Simulation summary

* La2Zr2O7(110) [Fd-3m]/PbTiO3(110) [Pm-3m] stack: r2SCAN+rVV10 work of separation 1.02 J/m²
* HgCdO2 (C2/m), interstitial Cd: r2SCAN with HSE06 band edges (remark: further charges may be stable; The perfect crystal gains by a distortion that a defect or a carrier set off in the larger supercell, so it is probably unstable at 0 K, and these numbers are for the undistorted form) transition level above valence band (+2/+1) 1.24 eV, transition level below conduction band (+2/+1) 0.69 eV
* YScIrO6 (P-31c, no. 163), 193Ir Mössbauer spectrum: DFT (r2SCAN) quadrupole splitting (Ir) 0.13 mm/s, field gradient Vzz (Ir) 0.81 ×10²¹ V/m², field gradient's asymmetry (Ir) 0.36
* cubic LiI: vdW-DF-cx TO phonon at Γ 167 cm⁻¹; vs lab value: zone-centre TO phonon = 144 cm⁻¹ (NaCl structure)
* MgTa2O6 (Pbcn, no. 60), W incorporated on the Ta sublattice, growth conditions most conducive to defect formation: r2SCAN with HSE06 band edges formation energy with Fermi level in mid gap -0.51 eV
* ordered Ba1.5Ca0.5Si (Ibam, no. 72), Si vacancy: hybrid DFT (HSE06) (remark: further charges may be stable) transition level above valence band (+2/+1) 0.18 eV, transition level below conduction band (+2/+1) 0.16 eV
* SrIr2Ga2B (P4/mmm, no. 123): DFT (r2SCAN) field gradient Vzz (Ir) 21.8 ×10²¹ V/m², field gradient's asymmetry (Ir) 0.05
* CaP4 (P21/c, no. 14): DFT (r2SCAN) electron polaron mass 1.0 m_e
* SrIrAl2 (R3m): DFT (r2SCAN) field gradient Vzz (Ir) 24.3 ×10²¹ V/m², field gradient's asymmetry (Ir) 0.00
* Si3Ge(112) [P-4m2] [diamond structure (110)]/CuCl(110) [F-43m] junction: r2SCAN+rVV10 (remark: this method missed its lab check) valence offset (film less substrate) -0.13 eV, conduction offset (film less substrate) -0.57 eV
* MgGeN2 (I-42d, no. 122), N interstitial: r2SCAN with HSE06 band edges (remark: further charges may be stable) unpaired electrons (charge +3) 0.00
* BaAu2In (P63/mmc, no. 194), 197Au Mössbauer spectrum: DFT (r2SCAN) quadrupole splitting (Au) 2.68 mm/s, field gradient Vzz (Au) 25.2 ×10²¹ V/m², field gradient's asymmetry (Au) 0.00
* Mo3Fe8Ir (P3m1, no. 156): r2SCAN + SOC magnetic anisotropy constant -3.87 MJ/m³, magnetic anisotropy energy -0.46 meV per magnetic atom
* Ca2VO4 (Pbam, no. 55): GW (G₀W₀@r2SCAN) distance between the two spins' conduction bottoms 0.51 eV
* TiOs3Be8 (P3m1), 189Os Mössbauer spectrum: DFT (r2SCAN) mean isomer shift against a source of ¹⁸⁹Ir -0.18 mm/s
* NaBa3TaO6 (R-3c, no. 167), W incorporated on the Ta sublattice, growth conditions most conducive to defect formation: r2SCAN with HSE06 band edges formation energy with Fermi level at valence band top (charge +1) -3.60 eV, formation energy with Fermi level at valence band top (charge 0) 0.36 eV, formation energy with Fermi level at valence band top (charge -1) 4.73 eV, formation energy with Fermi level at valence band top (charge -2) 9.52 eV
* Sc3MnCu2 (P4/mmm, no. 123): r2SCAN + SOC magnetic anisotropy constant 0.052 MJ/m³, magnetic anisotropy energy 0.034 meV per magnetic atom
* FeCo4Ni8 (C2/m): r2SCAN + SOC orbital moments (spins along [−0.07 0 1], Fe) 0.050 μB, orbital moments (spins along [1 0 0.11], Fe) 0.051 μB
* ordered CrSI0.5Cl0.5 (Pmm2, no. 25): r2SCAN + SOC orbital moments (spins along a, I) 0.010 μB, orbital moments (spins along c, I) 0.008 μB
* AgGeSbO5 (C2/c, no. 15), Gd incorporated on the Ag sublattice, growth conditions most conducive to defect formation: r2SCAN with HSE06 band edges (remark: further charges may be stable) formation energy with Fermi level at valence band top (charge +2) -2.10 eV
* Zr(SeO3)2 (P21/c, no. 14), calculated at 300 K: DFT (r2SCAN) median free path (heat carriers) 3.8 nm, median lifetime (heat carriers) 2.7 ps
* Mg2RuSi (P63/mmc, no. 194): DFT (r2SCAN) daylight through a 10 nm film 36 %
* D019 WIr3: DFT (r2SCAN) least unscreened plasma energy over polarisations 4.82 eV, lowest plasmon 13.86 eV
* InSb3S6 (P21/m): r2SCAN + SOC (remark: The undoped crystal's own electrons and holes change the coefficient by 10 μV/K or more up to 10¹⁸ per cm³ at 900 K, and the second set's often at heavier doping and lower temperature too. Those values hang on the gap, and on giving electrons and holes the same relaxation time. r2SCAN usually makes a gap too narrow. HSE06 gives these bands a gap of 1.73 eV) undoped conductivity over relaxation time (best conducting, 600 K) 9.4e-05 ×10¹⁸ per Ω m s, undoped conductivity over relaxation time (second, 600 K) 1.3e-05 ×10¹⁸ per Ω m s, undoped conductivity over relaxation time (third, 600 K) 5.5e-06 ×10¹⁸ per Ω m s
* β-TiFeH (Pmma, no. 51): r2SCAN + SOC magnetic anisotropy constant 0.042 MJ/m³, magnetic anisotropy energy 0.0077 meV per magnetic atom, magnetic anisotropy field 0.27 T, magnetic hardness parameter 0.59, bound on the energy product 30 kJ/m³
* Sb2SeS2 (C2/m): HSE06 + SOC undoped conductivity over relaxation time (600 K) 1.5e-05 ×10¹⁸ per Ω m s
* GeSi2O6 (C2/c, no. 15), calculated at 600 K: DFT (r2SCAN) median free path (heat carriers) 4.1 nm, median speed (heat carriers) 3.0 km/s, median lifetime (heat carriers) 1.2 ps
* PbAuF5 (C2/c): r2SCAN+rVV10 field gradient Vzz (Au) -13.8 ×10²¹ V/m², field gradient's asymmetry (Au) 0.42, quadrupole coupling size (Au) 182 MHz, highest NQR line (Au) 93.9 MHz
* Ca2Pt6AlB (R-3m, no. 166): DFT (r2SCAN) field gradient Vzz (Pt) -25.3 ×10²¹ V/m², field gradient's asymmetry (Pt) 0.10
* Bi2O3–Nb2O5 glass (70 mol% Bi2O3, 30 mol% Nb2O5): r2SCAN+rVV10 (remark: a learned potential made the glass) density 7.436 g/cm³, Young's modulus 51.449 GPa, mean coordination of the cations 5.522, mean bond length 2.212 Å, formation energy -1.915 eV/atom
* PdAu2Sn4 (C2/m, no. 12): DFT (r2SCAN) field gradient Vzz (Au) -11.8 ×10²¹ V/m², field gradient's asymmetry (Au) 0.53
* MgCo2Ge (Fm-3m, no. 225): r2SCAN + SOC orbital moments (spins along c, Co) 0.042 μB